Relaxed structures from a DFT study of N on O's site at the perfect basal screw dislocation in ZnO (P63mc)

They can include metastable forms and reference structures, such as a clean host or a free molecule. Learned potentials proposed many of the starting structures, and made any amorphous part.

The defect in the dipole's cell (NO287Zn288, charge -1), relaxed in r2SCAN:
576
Lattice="16.8602 -15.5683 1.6174 16.7856 15.5684 -1.618 0 0 12.941" pbc="T T T"
O 23.572 7.444 -0.676
Zn 10.48 8.083 -0.654
O 12.346 7.463 -0.468
Zn 21.718 8.085 -0.48
O 21.716 10.07 -0.468
Zn 12.34 10.697 -0.484
O 21.696 4.912 -0.378
Zn 12.354 5.492 -0.398
O 17.955 7.489 -0.385
Zn 16.086 8.106 -0.382
O 16.09 10.08 -0.386
Zn 17.958 10.701 -0.38
O 16.092 4.885 -0.302
Zn 17.96 5.513 -0.298
O 17.958 12.677 -0.302
Zn 16.085 13.298 -0.296
O 12.334 2.267 -0.184
Zn 21.682 2.932 -0.199
O 17.95 2.297 -0.131
Zn 16.086 2.912 -0.126
O 16.139 -0.3 0.13
Zn 18.01 0.328 0.122
O 21.737 -0.281 0.193
Zn 12.384 0.307 0.195
Zn 23.623 0.335 0.206
O 3.937 2.278 0.209
Zn 30.119 2.915 0.191
O 18.009 -2.887 0.3
Zn 16.141 -2.273 0.295
O 12.391 -2.915 0.381
Zn 21.78 -2.253 0.383
O 10.54 -0.317 0.412
O 26.329 2.286 0.398
Zn 7.712 2.852 0.461
Zn 23.632 -4.852 0.641
O 23.625 -2.893 0.596
Zn 10.532 -2.283 0.581
O 7.714 4.827 0.588
Zn 26.375 5.461 0.615
O 10.533 -5.512 0.677
O 27.348 -5.516 0.942
Zn 24.515 8.072 0.941
Zn 6.795 -4.875 0.966
O 6.787 -2.892 1.009
Zn 27.341 -2.25 1.021
O 24.54 4.858 1.046
Zn 9.547 5.467 1.005
O 9.543 7.442 0.966
O 20.761 7.496 1.14
Zn 13.28 8.1 1.148
O 13.285 10.072 1.135
Zn 20.771 10.69 1.149
O 29.207 -2.901 1.235
Zn 4.925 -2.284 1.223
O 27.365 -0.287 1.199
Zn 24.544 2.858 1.171
O 13.293 4.87 1.221
Zn 20.764 5.519 1.241
O 15.149 7.481 1.236
Zn 18.894 8.108 1.234
O 18.899 10.085 1.237
Zn 15.147 10.702 1.232
Zn 6.783 0.338 1.289
O 9.486 2.23 1.254
O 18.893 4.901 1.322
Zn 15.156 5.507 1.315
O 15.149 12.675 1.32
Zn 18.898 13.292 1.317
O 4.939 -0.309 1.433
Zn 29.199 0.326 1.424
O 20.737 2.306 1.423
Zn 13.28 2.903 1.435
O 32.968 -0.299 1.498
Zn 1.186 0.322 1.498
O 15.144 2.286 1.491
Zn 18.884 2.926 1.489
O 15.205 -13.273 1.75
O 18.941 -0.29 1.748
Zn 15.194 0.316 1.744
Zn 18.939 -12.652 1.753
O 13.332 -0.314 1.816
Zn 20.812 0.351 1.795
O 29.18 2.289 1.812
Zn 4.88 2.91 1.828
O 18.955 -10.68 1.918
Zn 15.215 -10.06 1.922
O 15.2 -2.898 1.914
Zn 18.957 -2.262 1.913
O 13.353 -10.682 2.019
Zn 20.821 -10.057 2.001
O 15.21 -8.084 2
Zn 18.956 -7.457 2.004
O 18.958 -5.483 1.999
Zn 15.208 -4.873 2.002
O 20.819 -2.885 2.004
Zn 13.33 -2.285 1.996
O 24.611 -0.267 2.014
Zn 9.551 0.318 2.02
Zn 27.318 2.905 1.996
O 20.819 -8.086 2.102
Zn 13.338 -7.476 2.084
O 13.343 -5.499 2.099
Zn 20.831 -4.859 2.079
O 6.709 2.238 2.052
O 9.575 -2.905 2.202
Zn 24.565 -2.228 2.202
O 27.342 4.874 2.241
Zn 6.765 5.473 2.208
O 9.586 -8.117 2.273
Zn 24.554 -7.478 2.294
O 24.558 -5.506 2.268
Zn 9.589 -4.884 2.291
O 7.734 -5.509 2.583
Zn 26.408 -4.856 2.553
O 26.4 -2.887 2.646
Zn 7.743 -2.265 2.633
O 10.502 4.844 2.623
O 23.57 7.462 2.562
Zn 10.477 8.093 2.58
Zn 23.582 5.475 2.65
O 3.98 -2.899 2.838
Zn 26.358 0.336 2.832
O 23.527 2.274 2.82
Zn 12.353 5.497 2.837
O 12.343 7.47 2.766
Zn 21.714 8.097 2.757
O 16.089 10.082 2.849
O 21.716 10.078 2.768
Zn 12.342 10.698 2.754
Zn 30.136 -2.267 2.854
O 7.793 -0.291 2.864
Zn 10.479 2.885 2.872
O 16.091 4.887 2.933
O 21.707 4.904 2.858
Zn 17.957 5.516 2.939
O 17.953 7.492 2.851
Zn 16.084 8.108 2.854
Zn 17.957 10.702 2.856
O 17.956 12.678 2.933
Zn 16.083 13.299 2.94
O 30.153 -0.298 3.045
Zn 21.7 2.926 3.031
O 2.128 -0.303 3.113
Zn 3.991 0.328 3.058
Zn 32.012 0.322 3.112
O 12.333 2.268 3.051
O 17.944 2.297 3.107
Zn 16.082 2.914 3.11
O 18.006 -13.279 3.37
Zn 16.139 -12.653 3.367
O 16.131 -0.301 3.366
O 21.746 -0.289 3.423
Zn 12.384 0.308 3.429
Zn 17.999 0.329 3.358
O 3.936 2.279 3.443
Zn 30.119 2.913 3.426
O 16.154 -10.68 3.541
Zn 18.019 -10.055 3.535
O 18.009 -2.887 3.532
Zn 16.139 -2.274 3.529
O 21.757 -10.688 3.618
Zn 12.407 -10.067 3.636
O 18.017 -8.081 3.623
Zn 16.147 -7.463 3.617
O 16.15 -5.487 3.621
Zn 18.02 -4.862 3.614
O 12.391 -2.914 3.616
Zn 21.759 -2.262 3.623
O 10.539 -0.316 3.647
Zn 23.595 0.363 3.556
O 26.316 2.26 3.61
O 12.398 -8.089 3.704
Zn 21.764 -7.465 3.717
O 21.763 -5.49 3.702
Zn 12.397 -4.889 3.715
Zn 7.712 2.854 3.695
O 23.617 -2.876 3.838
Zn 10.533 -2.282 3.815
O 7.714 4.829 3.821
O 23.616 -8.119 3.914
Zn 10.526 -7.489 3.89
O 10.533 -5.507 3.913
Zn 23.626 -4.848 3.882
Zn 26.372 5.475 3.852
O 27.343 -5.501 4.175
Zn 6.795 -4.872 4.2
O 6.788 -2.889 4.244
Zn 9.546 5.471 4.239
O 9.543 7.447 4.199
Zn 24.514 8.084 4.18
Zn 27.342 -2.252 4.269
O 24.537 4.854 4.274
Zn 24.542 2.869 4.403
O 20.762 7.493 4.374
Zn 13.279 8.101 4.384
O 13.284 10.073 4.37
Zn 20.771 10.693 4.386
O 29.204 -2.9 4.471
Zn 4.925 -2.284 4.457
O 27.353 -0.291 4.452
Zn 6.784 0.339 4.522
O 9.485 2.23 4.488
O 13.292 4.872 4.455
Zn 20.766 5.516 4.474
O 15.148 7.482 4.471
Zn 18.895 8.108 4.469
O 18.9 10.085 4.472
Zn 15.147 10.703 4.468
O 20.743 2.301 4.649
O 18.896 4.899 4.556
Zn 15.154 5.508 4.551
O 15.147 12.676 4.555
Zn 18.898 13.293 4.551
O 4.941 -0.309 4.667
O 32.958 -0.298 4.728
Zn 1.178 0.321 4.731
Zn 29.194 0.324 4.667
O 15.142 2.286 4.728
Zn 13.278 2.905 4.67
Zn 18.888 2.924 4.721
O 15.201 -13.276 4.985
Zn 18.939 -12.652 4.989
O 18.936 -0.293 4.978
Zn 15.191 0.317 4.981
Zn 20.802 0.347 5.026
O 29.17 2.287 5.042
O 15.199 -2.898 5.149
O 13.33 -0.314 5.052
Zn 4.88 2.909 5.062
O 18.954 -10.68 5.153
Zn 15.215 -10.061 5.158
Zn 20.82 -10.057 5.236
O 15.21 -8.085 5.235
Zn 18.954 -7.459 5.24
O 18.954 -5.484 5.234
Zn 15.208 -4.873 5.238
O 20.81 -2.889 5.243
Zn 13.33 -2.285 5.231
Zn 18.948 -2.265 5.15
O 24.606 -0.266 5.222
Zn 27.309 2.896 5.223
O 13.353 -10.684 5.254
O 20.818 -8.085 5.335
Zn 13.339 -7.475 5.322
O 13.342 -5.498 5.335
Zn 20.826 -4.863 5.319
Zn 9.551 0.318 5.255
O 6.709 2.238 5.285
O 9.575 -2.901 5.437
Zn 6.764 5.469 5.442
O 9.583 -8.109 5.509
Zn 24.552 -7.475 5.53
O 24.555 -5.501 5.504
Zn 9.59 -4.88 5.527
Zn 24.562 -2.234 5.455
O 27.336 4.864 5.468
O 7.734 -5.5 5.82
Zn 26.405 -4.857 5.796
O 23.57 7.461 5.795
Zn 10.477 8.091 5.816
O 26.396 -2.884 5.886
Zn 7.743 -2.264 5.868
O 10.501 4.843 5.855
Zn 23.581 5.476 5.886
O 23.525 2.267 6.037
O 12.343 7.468 6.001
Zn 21.713 8.096 5.992
O 21.715 10.077 6.003
Zn 12.34 10.698 5.992
O 3.981 -2.896 6.073
Zn 30.134 -2.266 6.094
O 7.793 -0.29 6.099
Zn 26.354 0.332 6.097
Zn 10.479 2.884 6.106
O 21.707 4.899 6.09
Zn 12.352 5.496 6.072
O 17.955 7.49 6.086
Zn 16.085 8.106 6.089
O 16.091 10.081 6.083
Zn 17.959 10.701 6.091
O 16.092 4.886 6.167
Zn 17.959 5.514 6.174
O 17.96 12.676 6.167
Zn 16.087 13.298 6.173
O 2.13 -0.302 6.342
O 30.146 -0.298 6.283
Zn 3.993 0.327 6.291
Zn 32.006 0.321 6.349
O 12.333 2.268 6.286
O 17.947 2.297 6.339
Zn 16.084 2.914 6.345
Zn 21.698 2.922 6.264
O 18.003 -13.28 6.605
Zn 16.136 -12.655 6.603
O 16.131 -0.301 6.6
O 21.742 -0.292 6.643
Zn 17.999 0.329 6.593
Zn 12.383 0.308 6.666
O 3.936 2.278 6.677
Zn 30.112 2.908 6.661
O 16.153 -10.682 6.776
Zn 18.017 -10.056 6.771
O 18.005 -2.889 6.769
Zn 16.137 -2.274 6.766
Zn 23.589 0.361 6.795
O 26.31 2.261 6.834
O 21.756 -10.689 6.852
Zn 12.403 -10.072 6.87
O 12.396 -8.093 6.939
O 18.016 -8.082 6.858
Zn 16.147 -7.464 6.853
O 16.148 -5.489 6.857
O 21.76 -5.494 6.938
Zn 18.018 -4.863 6.852
O 12.391 -2.913 6.852
Zn 21.754 -2.264 6.862
O 10.539 -0.316 6.883
Zn 7.712 2.851 6.929
Zn 21.763 -7.468 6.953
Zn 12.397 -4.888 6.951
O 23.615 -8.124 7.146
Zn 10.527 -7.487 7.128
O 10.533 -5.505 7.149
Zn 23.623 -4.852 7.125
O 23.609 -2.882 7.073
Zn 10.533 -2.282 7.052
O 7.713 4.825 7.055
Zn 26.372 5.467 7.086
O 27.344 -5.504 7.409
Zn 6.794 -4.869 7.438
O 9.544 7.438 7.433
Zn 24.514 8.078 7.417
O 6.787 -2.888 7.48
Zn 27.338 -2.248 7.519
O 24.535 4.85 7.502
Zn 9.546 5.464 7.474
Zn 24.536 2.862 7.635
O 20.763 7.489 7.607
Zn 13.281 8.097 7.619
O 13.288 10.068 7.603
Zn 20.771 10.692 7.622
O 29.202 -2.9 7.709
Zn 4.924 -2.282 7.694
O 27.344 -0.29 7.706
O 9.485 2.229 7.723
O 13.293 4.87 7.689
Zn 20.768 5.512 7.71
O 15.15 7.479 7.706
Zn 18.897 8.105 7.705
O 18.9 10.083 7.708
Zn 15.149 10.701 7.703
Zn 6.784 0.338 7.759
O 18.897 4.897 7.79
Zn 15.156 5.505 7.786
O 15.156 12.672 7.789
Zn 18.898 13.293 7.787
O 4.939 -0.307 7.902
Zn 29.184 0.316 7.917
O 20.744 2.298 7.88
Zn 13.28 2.903 7.905
O 32.972 -0.299 7.953
Zn 1.188 0.323 7.962
O 15.144 2.285 7.962
Zn 18.89 2.922 7.956
O 15.196 -13.277 8.219
Zn 18.938 -12.653 8.223
O 18.937 -0.293 8.21
Zn 15.194 0.316 8.218
O 13.332 -0.314 8.287
Zn 20.809 0.344 8.258
O 29.169 2.285 8.277
Zn 4.879 2.906 8.298
O 18.953 -10.681 8.388
Zn 15.211 -10.063 8.392
O 15.199 -2.899 8.386
Zn 18.948 -2.265 8.386
O 24.594 -0.275 8.407
O 13.349 -10.688 8.487
Zn 20.819 -10.061 8.471
O 15.209 -8.086 8.47
Zn 18.954 -7.46 8.476
O 18.953 -5.486 8.47
Zn 15.208 -4.874 8.474
O 20.806 -2.892 8.479
Zn 13.33 -2.285 8.468
Zn 9.551 0.318 8.491
O 6.709 2.237 8.521
Zn 27.303 2.881 8.462
O 20.817 -8.09 8.57
Zn 13.337 -7.477 8.557
O 13.342 -5.5 8.57
Zn 20.826 -4.864 8.558
O 9.583 -8.115 8.742
O 24.557 -5.518 8.735
O 9.574 -2.903 8.673
Zn 24.552 -2.232 8.703
O 27.335 4.857 8.7
Zn 6.764 5.463 8.678
Zn 24.552 -7.487 8.765
Zn 9.589 -4.882 8.764
Zn 26.402 -4.861 9.033
O 23.571 7.451 9.03
Zn 10.479 8.082 9.05
O 7.733 -5.505 9.055
O 26.39 -2.895 9.123
Zn 7.743 -2.265 9.105
O 10.502 4.84 9.091
Zn 23.583 5.46 9.124
O 12.347 7.463 9.237
Zn 21.716 8.091 9.226
O 21.716 10.074 9.238
Zn 12.342 10.691 9.224
O 3.981 -2.897 9.309
Zn 30.14 -2.267 9.329
O 7.793 -0.291 9.336
O 23.528 2.264 9.257
Zn 10.48 2.882 9.342
O 21.705 4.893 9.325
Zn 12.354 5.492 9.308
O 17.955 7.488 9.321
Zn 16.086 8.105 9.324
O 16.091 10.079 9.319
Zn 17.958 10.701 9.326
Zn 26.315 0.305 9.389
O 16.092 4.884 9.402
Zn 17.96 5.513 9.408
O 17.96 12.676 9.403
Zn 16.086 13.298 9.409
O 30.188 -0.3 9.501
Zn 3.993 0.327 9.528
O 12.334 2.267 9.521
Zn 21.707 2.911 9.499
O 2.13 -0.302 9.579
Zn 32.035 0.327 9.576
O 17.949 2.295 9.573
Zn 16.086 2.912 9.58
O 18.003 -13.279 9.84
Zn 16.137 -12.653 9.834
O 16.136 -0.301 9.836
Zn 18.007 0.327 9.83
O 21.743 -0.291 9.866
Zn 12.384 0.306 9.902
O 3.936 2.277 9.914
Zn 30.113 2.913 9.891
O 16.152 -10.68 10.009
Zn 18.017 -10.056 10.006
O 18.007 -2.888 10.008
Zn 16.139 -2.274 10.002
O 21.755 -10.692 10.088
Zn 12.398 -10.075 10.104
O 18.016 -8.082 10.095
Zn 16.147 -7.464 10.087
O 16.149 -5.489 10.093
Zn 18.019 -4.862 10.088
O 12.39 -2.915 10.088
Zn 21.767 -2.26 10.092
O 10.54 -0.317 10.118
Zn 23.626 0.333 10.063
O 26.322 2.266 10.076
O 12.395 -8.096 10.173
Zn 21.762 -7.476 10.189
O 21.755 -5.506 10.174
Zn 12.395 -4.891 10.186
Zn 7.712 2.85 10.166
O 23.6 -2.919 10.297
Zn 10.532 -2.283 10.287
O 7.713 4.825 10.293
Zn 26.368 5.451 10.322
O 23.615 -8.131 10.382
Zn 10.524 -7.494 10.364
O 10.532 -5.511 10.384
Zn 23.624 -4.869 10.359
O 27.348 -5.518 10.64
Zn 6.795 -4.873 10.674
O 6.787 -2.891 10.716
O 24.535 4.831 10.739
Zn 9.548 5.461 10.71
O 9.547 7.435 10.67
Zn 24.515 8.07 10.651
Zn 27.344 -2.254 10.753
O 20.762 7.492 10.841
O 13.287 10.067 10.842
O 29.217 -2.914 10.94
Zn 4.924 -2.284 10.93
O 27.45 -0.309 10.896
Zn 24.531 2.823 10.875
O 13.294 4.868 10.925
Zn 20.766 5.513 10.94
O 15.151 7.478 10.942
Zn 13.281 8.096 10.855
Zn 18.896 8.106 10.939
O 18.899 10.083 10.943
Zn 15.148 10.701 10.938
Zn 20.772 10.689 10.857
Zn 6.783 0.337 10.995
O 9.486 2.229 10.959
O 18.895 4.895 11.025
Zn 15.157 5.504 11.021
O 15.154 12.673 11.026
Zn 18.898 13.292 11.023
O 4.939 -0.309 11.139
Zn 29.245 0.332 11.135
O 20.746 2.297 11.118
Zn 13.281 2.901 11.14
O 32.972 -0.298 11.197
Zn 1.189 0.323 11.201
O 15.145 2.285 11.197
Zn 18.893 2.919 11.19
O 18.947 -0.291 11.448
O 15.201 -13.272 11.453
Zn 18.938 -12.653 11.458
O 13.334 -0.315 11.522
Zn 15.196 0.316 11.452
Zn 20.827 0.339 11.489
O 29.18 2.296 11.517
Zn 4.88 2.907 11.534
O 18.953 -10.681 11.623
Zn 15.213 -10.062 11.627
O 15.2 -2.899 11.621
Zn 18.956 -2.262 11.621
N 24.669 -0.239 11.619
O 13.351 -10.684 11.721
Zn 20.819 -10.062 11.708
O 15.21 -8.085 11.705
Zn 18.956 -7.458 11.711
O 18.956 -5.484 11.706
Zn 15.208 -4.874 11.709
O 20.815 -2.886 11.717
Zn 13.33 -2.286 11.702
Zn 9.551 0.317 11.726
Zn 27.304 2.878 11.707
O 20.818 -8.092 11.809
Zn 13.337 -7.479 11.791
O 13.342 -5.501 11.805
Zn 20.83 -4.859 11.789
O 6.709 2.237 11.758
O 9.574 -2.905 11.908
Zn 24.575 -2.158 11.904
O 27.338 4.858 11.939
Zn 6.765 5.466 11.915
O 9.583 -8.125 11.978
Zn 24.553 -7.495 12
O 24.558 -5.528 11.972
Zn 9.588 -4.885 11.999
O 7.734 -5.511 12.29
Zn 26.405 -4.873 12.262
Zn 7.743 -2.266 12.34
O 10.502 4.841 12.329
O 26.41 -2.923 12.357
Zn 23.584 5.447 12.355
O 3.981 -2.9 12.544
Zn 26.324 0.309 12.525
O 23.511 2.334 12.533
Zn 30.138 -2.269 12.559
O 7.793 -0.292 12.571
Zn 10.48 2.882 12.578
O 2.13 -0.303 12.818
O 30.179 -0.301 12.757
Zn 3.993 0.327 12.765
Zn 32.03 0.325 12.82
O 18.005 -13.279 13.076
Zn 16.138 -12.652 13.071
O 16.153 -10.679 13.245
Zn 18.018 -10.055 13.241
O 21.756 -10.691 13.325
Zn 12.401 -10.076 13.339
O 18.017 -8.081 13.329
Zn 16.148 -7.463 13.322
O 16.15 -5.488 13.327
Zn 18.02 -4.861 13.321
O 12.397 -8.096 13.409
Zn 21.765 -7.468 13.423
O 21.764 -5.496 13.406
Zn 12.395 -4.891 13.42
O 23.616 -8.128 13.622
Zn 10.525 -7.496 13.595
